Calculated properties

cubic Fe7Zn in Im-3m, No. 229, far configuration by r²SCAN => closest separation of the Zn atom pair 4.976 angstrom